Computed values

Compound, Symmetry, Case, Functional, net spin moment [μ_B/atom]
F₇MgNiTl₂, Imma, -, r²SCAN, 0.00
AgCoF₆Ni, P4₂nm, -, r²SCAN, 0.00
CoFe₇, Im3̄m, "ε_biax = +2.4% in the (001) plane, all other strains zero", GGA-PBEsol, 2.29
CuMoP₂S₆, C2, -, DFT-LDA, 0.27